crystal	case	functional	remark	adsorption energy (negative if bound) [eV]
AsCl3 adsorbed on silanol-terminated α-cristobalite SiO2(101), 4.9 single (non-geminal) silanols per nm²	0.61 intact molecules per nm²	ωB97M-V//r2SCAN+rVV10	the same calculation in r2SCAN+rVV10 missed its lab check	-0.58
W(NtBu)2(NMe2)2 adsorbed on amorphous Al2O3 with 7.2 OH per nm²	0.45 intact molecules per nm²	HSE06-D3//r2SCAN+rVV10	not checked against measurements; one small patch, and a learned potential made the glass; the surface is metastable, as it has a lower form; at best metastable, as a reacted form is lower in r2SCAN+rVV10	-1.57
dicobalt hexacarbonyl tert-butylacetylene adsorbed on chlorinated monoclinic HfO2(-111), with 2.3 terminal Cl and 6.9 bridging Cl per nm²	0.76 intact molecules per nm²	ωB97M-V//r2SCAN+rVV10	not checked against measurements	-0.93
SiMe3(OMe) adsorbed on Si(100)-(2×1), with one H on each dimer atom	0.85 intact molecules per nm²	rev-vdW-DF2//r2SCAN+rVV10	not checked against measurements	-0.35